DFT results

DFT (r2SCAN) run on VAu3 (I4/mmm), Ag substituting for Au (site 1 of 2), 1 in 24 finished: lattice constant a = 4.130 Å, lattice constant c = 7.918 Å, mean distance from the doped site to its 12 nearest neighbours = 2.877 Å, change in volume per atom = 0.005 %
DFT (r2SCAN) run on In5LaY4 (P4/mmm) finished: lattice constant a = 3.777 Å, lattice constant c = 19.16 Å
DFT (r2SCAN) run on IrNi (R-3m), substitutional copper on the nickel site, 1 in 16 finished: lattice constant a = 2.655 Å, lattice constant c = 12.38 Å, mean distance from the doped site to its 12 nearest neighbours = 2.625 Å, change in volume per atom = 0.289 %
hybrid DFT (HSE06) run on Al3GaN8Sc4 (Cm), substitutional silicon on the nitrogen site (site 6 of 8), 1 in 24 finished: lattice constant a = 11.08 Å, lattice constant b = 3.398 Å, lattice constant c = 11.38 Å, change in volume per atom = 1.517 %
DFT (r2SCAN) run on GaMg2Pt9 (P4/mmm) finished: lattice constant a = 3.921 Å, lattice constant c = 11.79 Å
DFT (r2SCAN) run on Al6PtRh5 (C2/m), substitutional lead on the aluminum site (next to 6 Al, 2 Pt and 6 Rh), 1 in 18 finished: lattice constant a = 4.141 Å, lattice constant b = 12.40 Å, lattice constant c = 6.428 Å, mean distance from the doped site to its 14 nearest neighbours = 2.873 Å, change in volume per atom = 2.462 %
DFT (r2SCAN) run on Hf4Zr3CN6 (Cm) finished: lattice constant a = 5.595 Å, lattice constant b = 3.231 Å, lattice constant c = 18.59 Å
DFT (r2SCAN) run on orthorhombic CuO2Sr, substitutional fluorine on the oxygen site (3-fold site), 1 in 16 finished: lattice constant a = 3.581 Å, lattice constant b = 16.15 Å, lattice constant c = 3.978 Å, mean distance from the doped site to its 3 nearest neighbours = 2.057 Å, change in volume per atom = 0.908 %
hybrid DFT (HSE06) run on CuGeS7Y3 (P63), substitutional chlorine on the sulfur site (site 2 of 3), 1 in 28 finished: lattice constant a = 9.803 Å, lattice constant c = 5.917 Å, mean distance from the doped site to its nearest neighbour = 2.709 Å, change in volume per atom = 0.878 %
DFT (r2SCAN) run on Zr5CoSb3 (P63/mcm) finished: lattice constant a = 8.626 Å, lattice constant c = 5.774 Å
DFT (r2SCAN) run on AlCu3Ni4 (Pmm2), substitutional mercury on the aluminum site, 1 in 4 finished: lattice constant a = 2.564 Å, lattice constant b = 8.172 Å, lattice constant c = 4.325 Å, mean distance from the doped site to its 12 nearest neighbours = 2.581 Å, change in volume per atom = 1.965 %
DFT (r2SCAN) run on Al2As7Ga5 (Imm2), substitutional zinc on the gallium site (site 3 of 3), 1 in 10 finished: lattice constant a = 4.000 Å, lattice constant b = 28.12 Å, lattice constant c = 5.661 Å, mean distance from the doped site to its 4 nearest neighbours = 2.445 Å, change in volume per atom = -0.190 %
DFT (r2SCAN) run on N4Ta2Zn (I41/amd), substitutional gallium on the zinc site, 1 in 4 finished: lattice constant a = 6.159 Å, lattice constant c = 8.710 Å, mean distance from the doped site to its 4 nearest neighbours = 1.985 Å, change in volume per atom = -0.616 %
DFT (r2SCAN) run on CGaZr2 (R-3m) finished: lattice constant a = 3.333 Å, lattice constant c = 21.03 Å
DFT (r2SCAN) run on Co2Pt7 (Fmmm), substitutional iron on the cobalt site, 1 in 6 finished: lattice constant a = 3.865 Å, lattice constant b = 11.65 Å, lattice constant c = 11.64 Å, mean distance from the doped site to its 12 nearest neighbours = 2.699 Å, change in volume per atom = 0.266 %
DFT (r2SCAN) run on AgCuAl3 (I4mm) finished: lattice constant a = 2.794 Å, lattice constant c = 19.34 Å, density = 5.550 g/cm³, mean distance to the nearest neighbour = 2.675 Å, shortest distance between two atoms = 2.586 Å